First-principles data

formula  space group  case  functional  remark  result
Sn2GeSi3N8  Pm  -  DFT (PBE)  doubtful  formation enthalpy -0.37 eV per atom
Y-Sc-Sn compound YScSn  I4/mmm  -  r2SCAN meta-GGA  -  density of states N(E) averaged over approximately E_F ± 0.2 eV 1.154 states/eV per atom
cobalt nickel boride (CoNiB)  Fmmm  P = 8 GPa  DFT-LDA  -  density of states N(E) averaged over approximately E_F ± 0.2 eV 0.780 states/eV per atom; spin polarization near the Fermi level -19.27 %; maximum local spin moment 0.636 μ_B
Ti-W compound TiW  Cmmm  (010) biaxial strain, ε = +1%  DFT (PBE)  -  a 3.205 angstrom; lattice parameter b 4.502 angstrom; c-axis lattice parameter 4.530 angstrom; density 11.78 g/cm³; mean distance to the closest neighbouring atom 2.763 angstrom; d_min(W–first shell) 2.763 angstrom